{"formula": "hexagonal La2LuScO6", "sg": "#187", "xc": "PBEsol", "lowest optical-branch frequency at the BZ center (negative for an imaginary mode) [cm⁻¹]": 85.89, "orientationally averaged electronic relative permittivity εr,∞": 3.895, "static refractive index n(0) averaged over directions": 1.974, "refractive index difference ne − no": 0.283}